DFT results

SnS-type single-layer PbSnSeTe (top sublayer Sn + Se, bottom sublayer Pb + Te), relaxed from a polar start | HSE06 on r2SCAN+rVV10 geometries (remark: not checked against measurements; another form is lower than the polar one) | in-plane P_2D 231 pC/m | change in electrostatic potential from the vacuum below to the vacuum above -0.371 V | effective charge from the dipole moment per metal atom divided by its polar displacement 4.6 e
the reaction Ta(NH)I3* → TaNI3* + H* on N-terminated ε-TaN(10-11) | optB88-vdW//rev-vdW-DF2 (remark: the same calculation in rev-vdW-DF2 missed its lab check; a pose with a barely broken bond is lower; further bonds break past the saddle) | reaction barrier measured from the adsorbed reactant 1.17 eV
C2 adsorbed on Rh(100) | optB88-vdW//rev-vdW-DF2 (remark: the same calculation in rev-vdW-DF2 missed its lab check) | formation energy with CH4(g) and H2(g) as reference states 3.18 eV
pristine NiAl(110), F atom (bonded to 2 Al of the surface) of reacted ClF3 (split into Cl (on Al and Ni) and 3 × F (on Al)), adsorbate coverage of 1.08 per nm² | RPBE ΔSCF on r2SCAN+rVV10 geometries (remark: not checked against measurements; other products may be lower) | ΔEB(F 1s) + Φ(adsorbate-free surface), relative to the average over 3 F bonded to Cl in gaseous ClF3 -3.13 eV
a single Ni adatom on Mo(211) | transition-state theory on r2SCAN+rVV10 (remark: this method missed its lab check on barriers; the slab's magnetism may be an artefact) | site-to-site jump frequency per path along the second-easiest direction at 25 °C 8.7e-13 s⁻¹ | site-to-site jump frequency per path along the second-easiest direction at 100 °C 7.3e-08 s⁻¹ | site-to-site jump frequency per path along the second-easiest direction at 250 °C 0.030 s⁻¹ | site-to-site jump frequency per path along the second-easiest direction at 400 °C 39 s⁻¹
Ta (Im-3m), N_i migration, rate-limiting transition state for 3D diffusion, N adjacent to 4 Ta | r²SCAN | minimum N-Ta distance 2.02 angstrom | N offset from the nearest ideal Ta position 1.85 angstrom | N jump distance 1.65 angstrom
gaseous CrCp(CO)2(NO), name: dicarbonyl(cyclopentadienyl)(nitrosyl)chromium | r2SCAN-D4//ωB97X-D3(BJ) (remark: not checked against measurements) | vertical detachment energy of the anion 1.61 eV
amorphous LaAlO3, reaction Al-O + HF → Al-F + H-O of one molecule with one Al-O bond, at one 1.79 Å bond picked as typical, with the attacked Al bonded to 4 O, and the leaving O to 2 Al and 1 La at angles of 93° and 126° to the bond | r2SCAN on r2SCAN+rVV10 geometries (remark: the same calculation in r2SCAN+rVV10 missed its lab check on reaction energies; a learned potential made the glass; other bonds change too; the search is unsure in glasses with a metal; the molecule falls apart with no barrier; the attacked bond doesn't fully break; includes a lasting rearrangement of the glass) | reaction energy relative to the gas-phase molecule and the pristine glass (negative = exothermic) -0.61 eV
V_O–F complex near the a-HfO2/a-SiO2 interface, 2.0 Å from interface 1 on the amorphous HfO2 side | HSE06 (remark: one site in one model; not checked against measurements) | detachment energy of fluorine as a free atom when the Fermi level lies at the conduction band edge of amorphous HfO2 3.57 eV
Ge interstitial in a-W2C, relaxation started from the biggest holes in the network, averaged over sites | r²SCAN (remark: a learned potential made the glass) | Bader charge of Ge at the saddle point of the lowest-barrier hop -0.23 e | Bader volume of Ge at the saddle point of the lowest-barrier hop 15.0 Å³ | μ(Ge) at the saddle point, lowest-barrier hop 0 μ_B | shortest interatomic distance to Ge at the saddle point of the minimum-barrier jump 2.21 angstrom
amorphous Ga2O3, O atom (bonded to 3 Ga at 1.85 to 1.91 Å), pristine, quenched model 5 | r2SCAN with semicore states (remark: such values missed their lab check; a learned potential made the glass) | ¹⁷O quadrupolar coupling constant C_Q 5.16 MHz
ZrO2 (Pca21), polar orthorhombic cell, lattice parameters b < c < a, shear along [001] on (110), other stresses fully relaxed | r²SCAN (remark: on a coarse k-mesh that may miss the band edges) | energy gap Eg at the strain of maximum r2SCAN stress 4.34 eV
amorphous mixed oxide of indium, gallium and zinc in the atomic proportions 3:1:2, O atom (bonded to 2 In and 1 Ga; 3.32 Å from the defect) at an O vacancy (charge 0; the missing O was bonded to 2 In, 1 Ga and 1 Zn; nearest metals In at 1.7 Å, Ga at 1.8 Å, In at 2.7 Å, Zn at 2.7 Å and Ga at 3.6 Å) | r²SCAN (remark: such values missed their lab check; a learned potential made the glass) | ¹⁷O quadrupolar coupling constant C_Q 4.35 MHz | asymmetry parameter η of the electric field gradient tensor 0.23
Cu (Fm-3m), Sb diffusion via vacancies, replacing copper, with a copper-site vacancy as its partner | PBEsol on r2SCAN geometries (remark: not checked against measurements) | migration barrier in all three dimensions 0.90 eV | highest transition-state energy among the impurity hops, referenced to the ground-state impurity–vacancy complex 0.50 eV | binding energy of the solute–vacancy pair (positive values mean binding) 0.46 eV
ordered ZnSe0.25S0.75 (P-43m), Pb substitutional on Zn, alloy with an ordered atomic arrangement | DD-RSH-CAM | 300 K emission peak width (FWHM) for capture of a CBM electron by the +1 charge state 0.41 eV
bare GaN(10-10), ordered monolayer of the phosphonic acid C12H27O3P (R-PO(OH)2 → RPO3H* + H*, R = dodecyl, H* on a surface anion), 4.06 molecules per nm², 2 per cell | optB88-vdW on rev-vdW-DF2 geometries (remark: this kind of calculation missed its lab check; such changes were mostly too negative; protons moved, so the layer isn't quite the equation's product) | coating-induced work function change Δφ from the vacuum level shift under flat-band conditions 0.53 eV